We ran harmonic transition-state theory on RPBE//rev-vdW-DF2 on the reaction CH3OH* → CH3* + OH* on Ru(10-15) precovered with 8.9 O per nm² (1.35 nm² cell) (remark: the layer rearranges into a higher form than its reference, and a lower one may exist; the search may have missed a lower arrangement of the layer) and found that its 300 °C reverse rate constant per site at unit coverages, log10(k/s⁻¹) is -0.5.